Simulation summary

| Crystal | Symmetry | Case | Method | Remark | E_surf [J/m2] |
|---|---|---|---|---|---|
| ZrRh4Ir | F-43m | (100) surface | DFT-r2SCAN | perhaps lowered by a distortion | 1.80 |
| Lu3Sc5Ni8 | Pm-3m | (221) surface, nonmagnetic calculation | DFT-r2SCAN | - | 1.58 |
| Cu3Co2Se4 | P-42m | (100) surface | DFT-r2SCAN | - | 0.62 |
| ZrReN2 | Pnma | (103) surface | DFT-PBEsol | perhaps lowered by a distortion | 1.63 |
| Ba2Sr2MnFeTaWO12 | P-4 | (110) surface | DFT-r2SCAN | - | 1.18 |
| Ba3SiSe5 | I4/mcm | (100) surface | DFT-r2SCAN | - | 0.37 |
| InAl4N5 | I-4 | (120) surface | DFT-r2SCAN | - | 2.26 |
| LaCrO3 | R-3c | (01-18) surface | r2SCAN+U | - | 1.82 |
| Cu4AlTe5 | I-4 | (121) surface | r2SCAN+rVV10 | - | 0.46 |
| Cu3AlTe4 | I-42m | (001) surface, alternative termination | r2SCAN+rVV10 | - | 0.99 |
| Fe2TiSb | Fm-3m | (211) surface | DFT-r2SCAN | - | 1.60 |
| Ca2TiTcO6 | P21/c | (010) surface | DFT-r2SCAN | - | 1.42 |
| Ni2CdPb | Fm-3m | (111) surface, no spin | r2SCAN+rVV10 | - | 1.03 |
| NaCr5C9Se8 | C2/m | (001) surface | DFT (LDA) | - | 0.07 |
| AlVO3 | R-3 | (01-12) surface | DFT-r2SCAN | - | 1.57 |
| MnZn2 | Fd-3m | (311) surface | DFT-r2SCAN | - | 1.34 |
| LiVTe2 | C2/m | (101) surface | DFT-r2SCAN | - | 0.32 |
| Cs8VAs14O3F | P1 | (001) surface | r2SCAN+rVV10 | perhaps lowered by a distortion | 0.21 |
| Ti2Mn2FeAl | Cmcm | (021) surface | DFT-r2SCAN | - | 2.12 |
| Li2Mn2GeO5 | Cmc21 | (010) surface | DFT-r2SCAN | - | 0.90 |
| La2Re3O9 | P63/m | (10-12) surface | DFT-r2SCAN | may be polar | 1.32 |
| Mn3Si | Pm-3n | (210) surface | DFT-r2SCAN | - | 1.53 |
| Bi2Sn3Se3 | Pm-3m | (310) surface | r2SCAN+rVV10 | - | 0.39 |
| Gd3InO6 | R-3 | (0001) surface | DFT-r2SCAN | may be polar | 1.36 |